First-principles data

Crystal  Symmetry  System  Method  Remark  Result
MnPd7  Fm-3m  neutral vacancy on the manganese sublattice, simulation box of 32 atoms  HSE12  not the ground state; doubtful  net spin magnetisation per cell 24.8 μB
Ba2CuIrO6  I4/m  barium-site potassium, 1 out of 6  HSE06 hybrid DFT  not the ground state  net spin magnetisation per cell 11 μB; max. atomic spin moment ms 1.362 μB
Al5B20C2N23  P1  far pair  MS-PBEl  doubtful: the moment doesn't fit the electron count, so bands are partly filled on this k-mesh  net spin magnetisation per cell 1.031 μB; max. atomic spin moment ms 0.299 μB
Cd2STe  R3m  neutral Cd-on-Te antisite (site 2 of 4), 48-atom cell  DFT (PBEsol)  doubtful: the moment doesn't fit the electron count, so bands are partly filled on this k-mesh  net spin magnetisation per cell 1.556 μB; max. atomic spin moment ms 0.152 μB